{"formula": "YRh5 (21-30) surface", "sg": "P6/mmm", "xc": "DFT-r2SCAN", "E_vac − E_F [eV]": 4.08}
{"formula": "Hf3InN (011) surface", "sg": "Cmcm", "xc": "DFT-r2SCAN", "E_vac − E_F [eV]": 3.77}
{"formula": "NaMg4Ag5 (001) surface", "sg": "P4/mmm", "xc": "DFT-r2SCAN", "E_vac − E_F [eV]": 2.11}
{"formula": "PbSi3 (111) surface", "sg": "P-4m2", "xc": "DFT-r2SCAN", "E_vac − E_F [eV]": 3.89}
{"formula": "SrLa2Ga6 (0001) surface", "sg": "P6/mmm", "xc": "DFT-r2SCAN", "E_vac − E_F [eV]": 2.01}
{"formula": "Hf2Pd (110) surface", "sg": "I4/mmm", "xc": "DFT-r2SCAN", "E_vac − E_F [eV]": 3.92}
{"formula": "Li5Mg2Ag5", "sg": "C2/m", "case": "(31-3) surface", "xc": "DFT-r2SCAN", "E_vac − E_F [eV]": 3.77}
{"formula": "η-Fe2C (111) surface", "xc": "r2SCAN+rVV10", "E_vac − E_F [eV]": 5.00}
{"formula": "Tl6IO12 (0001) surface", "sg": "R-3", "xc": "DFT-r2SCAN", "E_vac − E_F [eV]": 5.22}
{"formula": "HfTi2N2 (103) surface", "sg": "Immm", "xc": "DFT-r2SCAN", "E_vac − E_F [eV]": 3.23}
{"formula": "In3S4", "sg": "Fd-3m", "case": "(311) surface", "xc": "DFT-r2SCAN", "E_vac − E_F [eV]": 4.40}
{"formula": "Sc5Se4 (210) surface", "sg": "I4/m", "xc": "DFT-r2SCAN", "E_vac − E_F [eV]": 2.96}